At the HSE level, K2Mg3Mo6O16 (#164) shows a calculated Eg of 2.82 eV.

At the r2SCAN+rVV10 level, wurtzite AlSb shows a crystal density of 4.23 g cm⁻³, an energy relative to competing phases of 7 meV per atom and a cohesive energy per atom of 3.50 eV per atom. In the lab, AlSb (F-43m) shows a density of 4.26 g/cm³ (300 K) and a cohesive energy of 3.6 eV per atom (enthalpy of atomisation).

At the r2SCAN+rVV10 level, K2Zr(PO4)2 (#147) shows a formation energy of -2.85 eV per atom.

According to r2SCAN+U+rVV10, MnMoTeO6 (#18) has an energy cost of exfoliation per unit area (ΔE_exf) of 33.9 meV/Å² and an E_exf (no vdW term) of 15.3 meV/Å².

According to HSEsol, CaAl2As2 (P63/mmc) has a volume per atom of 22.8 Å^3/atom.

According to r²SCAN, ZrTiCo2 (#225) has a formation energy of -0.32 eV per atom.

According to r²SCAN, CsTi6Ru8Os8Al8As2 (#123) has a formation energy of -0.65 eV per atom.

According to r²SCAN, OsSi2P4 (#7) has a r2SCAN electronic dielectric constant of 13.69.

At the DD-r2SCANH with spin-orbit coupling level, Al3NbO4(PO4)2 (#2) shows a calculated Eg of 7.18 eV.

At the r2SCAN+U ΔSCF, scaled to measurement level, Li4Ca3Si2N6 (#12) shows an estimated lowest 4f→5d absorption energy of Ce³⁺ of 1.68 eV.

At the r2SCAN+rVV10 level, Ta2CSeS (#186) shows a bulk modulus K of 81 GPa.

At the r²SCAN level, Pb2As2O7 (C2) shows a volume per atom of 16.5 Å^3/atom.

According to r²SCAN, YPd5As (#123) has a bulk modulus K of 145 GPa.

At the r²SCAN level, Cs2Rb2(BF4)2Te (#166) shows a crystal density of 2.94 g cm⁻³, an energy relative to competing phases of 55 meV per atom and a cohesive energy per atom of 4.44 eV per atom.

According to r2SCAN+rVV10, MgW2O6 (#136) has a formation energy of -2.46 eV per atom.

According to r²SCAN, Ba4SiTe2 (#122) has a r2SCAN electronic dielectric constant of 9.81.